{"formula": "strontium scandium iridium oxide (Sr3ScIrO6)", "sg": "R-3c", "case": "193Ir Mössbauer effect", "xc": "r2SCAN meta-GGA", "quadrupole splitting (Ir) [mm/s]": 0.71, "field gradient Vzz (Ir) [×10²¹ V/m²]": 4.58, "field gradient's asymmetry (Ir)": 0.00}